{"formula": "HfCl₄ adsorbed on α-cristobalite SiO₂(101) with 2.4 × 10¹⁴ OSiMe3 and 2.4 × 10¹⁴ OH per cm²", "case": "molecularly adsorbed at 0.61 per nm²", "xc": "ωB97M-V//r2SCAN+rVV10", "remark": "not checked against measurements; distant slab atoms move, so it may depend on the cell's size; one of several forms of this termination", "adsorbate binding energy Eb (more negative = stronger binding) [eV]": -1.15}
{"formula": "aqueous reaction H3PO4 + Sc(OH)2(OScF(OH)(H2O))(H2O) → ScF(OH)(OP(O)(OH)2)(H2O) + Sc(OH)3(H2O)", "case": "1 M undissociated species in pure water, implicit solvent only", "xc": "r2SCAN-D4/SMD//B3LYP-D4", "remark": "checked against only a few measurements", "ΔG of reaction (25 °C) [kJ mol⁻¹]": -11.5}
{"formula": "W/θ-TaN(0001) (single adatom, clean Ta-terminated surface)", "case": "adsorption only, no surface reaction", "xc": "RPBE", "remark": "the same calculation in r2SCAN+rVV10 missed its lab check", "adsorption energy relative to the isolated gas-phase atom (positive = exothermic) [eV]": 5.99}
{"formula": "tetragonal magnesium difluoride", "case": "C substitutional on F, under the most favourable growth conditions for the dopant, Δμ_C = 0 eV and Δμ_F = -5.76 eV relative to the elemental phases", "xc": "r2SCAN with HSE06 band edges", "remark": "an unsure finite-size correction; not checked against measurements", "formation energy (charge +4, Fermi level at VBM) [eV]": -6.03, "formation energy (charge +3, Fermi level at VBM) [eV]": -5.55, "formation energy (charge -3, Fermi level at VBM) [eV]": 31.53}